DFT results

DFT (r2SCAN) predicts that NaAcN2H2 (C2/m) has a volumetric mass density of 5.73 g/cm3 and a cohesive energy per atom of 3.89 eV atom⁻¹.
DFT (r2SCAN) gives BiNb2O6 (C2/c) a volumetric mass density of 6.99 g/cm3, an energy relative to the most stable decomposition products of 76 meV atom⁻¹ and a DOS at the Fermi level of 0.12 per eV per atom.
r2SCAN+rVV10 gives LaZnSbTe (P-3m1) a volumetric mass density of 5.87 g/cm3, a cohesive energy per atom of 3.75 eV atom⁻¹ and a DOS at the Fermi level of 0.027 per eV per atom.
r2SCAN+U predicts that V5W3O20 (P1) has a volumetric mass density of 5.27 g/cm3 and an energy relative to the most stable decomposition products of 26 meV atom⁻¹. Measurements on V5W3O20 (monoclinic, R-Nb2O5 type, C2/m) find a density of 5.21 g/cm³ (X-ray density).
DFT (r2SCAN) gives Sn3Ge3N8 (R-3m) a volumetric mass density of 7.05 g/cm3 and a cohesive energy per atom of 4.20 eV atom⁻¹.
hybrid DFT (HSE06) predicts that Zn7TlAlGe7As16 (P-4) has a volumetric mass density of 5.35 g/cm3 and an energy relative to the most stable decomposition products of 17 meV atom⁻¹.
r2SCAN+rVV10 gives Ba9Zn8C48 (P-6m2) a volumetric mass density of 3.95 g/cm3, an energy relative to the most stable decomposition products of 66 meV atom⁻¹, a cohesive energy per atom of 6.31 eV atom⁻¹ and a DOS at the Fermi level of 0.31 per eV per atom.
r2SCAN+rVV10 predicts that nitratine (sodium nitrate) has a volumetric mass density of 2.38 g/cm3, an energy relative to the most stable decomposition products of -255 meV atom⁻¹ and a cohesive energy per atom of 3.95 eV atom⁻¹. In the lab, it shows a density of 2.27 g/cm³ (293 K) and a cohesive energy of 1795.4 kJ/mol (enthalpy of atomisation at 298 K).
DFT (r2SCAN) predicts that K8Zn11GeS16 (C2) has a volumetric mass density of 3.21 g/cm3, an energy relative to the most stable decomposition products of 40 meV atom⁻¹ and a cohesive energy per atom of 3.15 eV atom⁻¹.
r2SCAN+rVV10 gives Ta2W2O11 (C2/m) a volumetric mass density of 7.28 g/cm3, an energy relative to the most stable decomposition products of 27 meV atom⁻¹ and a cohesive energy per atom of 7.00 eV atom⁻¹.
DFT (r2SCAN) predicts that Mn3Ge2O10 (C2/m) has a volumetric mass density of 4.25 g/cm3 and a cohesive energy per atom of 4.94 eV atom⁻¹.
DFT (r2SCAN) gives CaNb2O4 (Pbcn) a volumetric mass density of 5.47 g/cm3, an energy relative to the most stable decomposition products of 17 meV atom⁻¹ and a cohesive energy per atom of 6.67 eV atom⁻¹.